formula	system	method	remark	adsorption energy E_ads (negative = exothermic) [eV]
H2O adsorbed on α-cristobalite SiO2(101) with 4.9 Si-CH3 per nm²	coverage 0.61 per nm², intact	RPBE-D3//r2SCAN+rVV10	not checked against measurements	-0.34